transition state of the gas-phase reaction Hf(MeCp)2(CH3)2 + cyclo[CH2SiH2CH2SiH2] → Hf(CH2SiH2CH2SiH2(cyclo[CHCHCHCHC(CH3)]))(MeCp)(CH3)2, singlet path; second reactant: a molecular model of a carbosilane ring of two Si; surface modeled: a low-k organosilicate / ωB97X-D3(BJ) (remark: another of the model's groups binds in the highest saddle, which may lie too low) / MBO(Hf–Si) for the additional bond between reactants 1 and 2 0.28 / additional inter-reactant C–Si bond distance 2.52 Å / MBO(C–Si) for the additional bond between reactants 1 and 2 0.24 / net charge of the first reactant fragment from Hirshfeld population analysis 0.00 e